DFT results

## BeZnS2 (space group Pna21)
r²SCAN+rVV10 results
enthalpy of formation: -1.09 eV atom⁻¹

## CaNd8S9F8 (space group P4/nmm)
r2SCAN results
volume per atom: 18.4 Å^3/atom

## Nb3Rh2Hg2 (space group I4/mmm)
r²SCAN+rVV10 results
magnetic moment per atom: 0.00 μB/atom

## SiC: 4H-SiC with 2 C added, structure 8611a7
PBEsol results
ΔE vs. initial structure: -4.60 eV